DFT results

Within BEEF-vdW + harmonic transition-state theory on rescaled rev-vdW-DF2 geometries and vibrations, inward diffusion of C at the Ru/Si-terminated CsCl-type RuSi(110) surface (1.4 C atoms per nm², from the lowest-energy adsorption site to the lowest-energy subsurface site at depth ≤ 2.15 Å) (remark: not checked against measurements) is found to have a log10 of the rate constant in s⁻¹ (200 °C) of 1.1, a log10 of the rate constant in s⁻¹ (300 °C) of 3.2 and a log10 of the rate constant in s⁻¹ (400 °C) of 4.7.
Within RPBE on rescaled rev-vdW-DF2 geometries, a substitutional Mo atom in the top layer of Rh(110) (remark: the same calculation in rev-vdW-DF2 missed its lab check on pure metals) is found to have a substitution energy (Mo taken from solid Mo, Rh returned to solid Rh) of -0.45 eV and a segregation energy (from the like site 5.2 Å deep, negative if this site is favored) of 0.53 eV.
the formation of Mo(OH)* and Cl* from Mo(OH)Cl* on the Mo/N-terminated β-Mo2N(001) slab was studied in optB88-vdW//rev-vdW-DF2 (remark: this method puts whole depositions too far uphill), where its reaction energy (each species adsorbed separately) equals 0.51 eV.
Within scalar-relativistic r2SCAN, the helium–sodium neutral-atom pair in isolation (lowest unrestricted SCF solution located) is found to have a net number of unpaired spins (1.2 Å apart) of 1, a net number of unpaired spins (1.3 Å apart) of 1, a net number of unpaired spins (1.4 Å apart) of 1, a net number of unpaired spins (1.5 Å apart) of 1, a net number of unpaired spins (1.6 Å apart) of 1 and a net number of unpaired spins (1.8 Å apart) of 1.